Computed values

compound; case; method; remark; stable charge state across the a-InGaZnO₄ band gap [e]
W_Ga near the a-HfO₂/a-InGaZnO₄ interface; within non-crystalline InGaZnO₄, 6.1 Å from interface no. 1; DFT-r2SCAN; "one site in one model; shallow levels aren't counted; includes a wider rearrangement of the stack"; 3